Calculated properties

compound; space group; system; method; remark; ρ_film (5 nm, 295 K) [uOhm cm]; ρ_film (10 nm, 295 K) [uOhm cm]; ρ_film (20 nm, 295 K) [uOhm cm]
Nb3Be2; P4/mbm; (111)-oriented single crystal, current direction [10-1], completely diffuse boundary scattering at the surfaces; r2SCAN + a Boltzmann size-effect model; "not checked against measurements; its bulk resistivity comes from a calculation that missed its lab check"; 55.0; 49.3; 46.5